Formula, System, Method, Remark, ΔETS relative to the clean surface (gas-phase reference for both) [eV]
CH3CH2I* dissociation to CH3CHI* + H* on PF3/Rh(111) with 3.0 PF3 species/nm², lateral cell area: 1.01 nm², RPBE//rev-vdW-DF2, "the barrier may be too high, as the path starts above the reactants' lowest state; only an estimate, as no saddle converged; a reactant or product has no intact minimum; the clean surface's value is doubtful; further bonds break past the saddle", 0.85
reaction Ru(CH2CHCHCH2)(PhEt)* → Ru(CH2CHCHCH)(PhEt)* + H* on Ru(10-15) precovered with 5.9 NH per nm², "1.69 nm² cell, PhEt: ethylbenzene", optB88-vdW//rev-vdW-DF2, "the same calculation in rev-vdW-DF2 missed its lab check on clean surfaces' barriers; the layer rearranges into a higher form than its reference, and a lower one may exist; the search may have missed a lower arrangement of the layer; it binds differently on the clean surface", 1.52